Calculated properties

Formula  Space group  System  Theory  Remark  Result
orthorhombic MgGaAlSnO<sub>6</sub>  Pna2<sub>1</sub>  -  r²SCAN  -  incompressibility 165 GPa
ZnIn2GeN4  Pna21  -  DD-RSH-CAM with spin-orbit coupling  -  theoretical bandgap difference (lowest direct − fundamental, DD-RSH-CAM) 0.00 eV
MnFeSi  Pnma  -  r²SCAN  -  shear modulus 83 GPa; Young modulus 214 GPa
hexagonal Mo<sub>2</sub>PS<sub>2</sub>  P6<sub>3</sub>/mmc  -  r²SCAN  -  density 5.49 g/cm^3; energy relative to the most stable decomposition products 37 meV per atom; E<sub>coh</sub> per atom 4.94 eV/atom; density of states at the Fermi level 0.13 per eV per atom
orthorhombic ZrNb<sub>7</sub>In<sub>20</sub>(113)  Pmm2  -  RPBE  -  RPBE E<sub>ads</sub>(N<sub>2</sub>, molecular) -0.50 eV
monoclinic TiGeSi<sub>10</sub>N<sub>16</sub>  Pm  -  r²SCAN  -  V/N 11 A^3/atom
CuTaO3  R-3c  -  GGA-PBEsol  -  magnetic moment per atom 0.0 μB/atom
rhombohedral BeCo<sub>2</sub>Al<sub>6</sub>O<sub>12</sub>  R-3m  neutral V<sub>O</sub>, oxygen-rich environment  r2SCAN+U  -  E<sub>f</sub> 6.7 eV
KCa6O6(O2)  P-1  -  r²SCAN  -  V/N 15 A^3/atom
orthorhombic CdF<sub>2</sub>·2H<sub>2</sub>O  C222<sub>1</sub>  -  r2SCAN+D4  -  shear modulus 19 GPa; Young modulus 50 GPa
rhombohedral Lu<sub>4</sub>Co<sub>7</sub>Ga  R-3m  -  r²SCAN  -  magnetic moment per atom 0.7 μB/atom
monoclinic Ba<sub>5</sub>O(O<sub>2</sub>)<sub>4</sub>(101)  C2/m  -  r²SCAN  -  surface formation energy 0.6 J/m^2
triclinic Ag<sub>3</sub>BiRu<sub>2</sub>(SO<sub>4</sub>)<sub>6</sub>  P-1  -  r²SCAN  -  formation enthalpy -1.2 eV/atom
tetragonal MnAlN<sub>2</sub>  I-42d  -  r²SCAN  -  shear modulus 78 GPa; Young modulus 205 GPa
monoclinic NaCu<sub>2</sub>Mn<sub>2</sub>V<sub>3</sub>O<sub>12</sub>  C2/c  -  r²SCAN  the magnetic order is undecided  magnetic moment per atom 0.4 μB/atom
rhombohedral V<sub>6</sub>O<sub>7</sub>  R-3  -  r²SCAN  -  formation enthalpy -2.4 eV/atom